Calculated properties

YRuGa₅ [P4/mmm] / HISS / DOS within ~0.4 eV of EF: 0.278 states/eV per atom